Computed values

| Formula | Symmetry | System | Method | Remark | Result |
|---|---|---|---|---|---|
| NaLuRuH6 | F-43m | +4.5% shear strain between [110] and [001] | PBEsol+DMFT | - | largest lasting moment of a d shell in the paramagnet 0.050 μB; largest instantaneous moment of a d shell 1.280 μB |
| FeNiO3 | R-3 | - | GGA-PBEsol | doubtful; without LO-TO splitting | highest zone-center phonon frequency 619 cm⁻¹ |
| Rb2LaBiTe4 | P2/m | on the lattice of Cs2LaBiTe4 | r²SCAN | - | lowest optical phonon at the zone centre (negative if imaginary) 27.08 cm⁻¹; mean electronic relative permittivity 6.992; long-wavelength refractive index (mean over directions) 2.644 |
| SnGeSi | C2/m | -0.8% biaxial strain in the (100) plane | GFN1-xTB (tight binding) | - | energy relative to the unstrained cell 1.248 meV/atom; mean in-plane stress, positive in tension -0.964 GPa |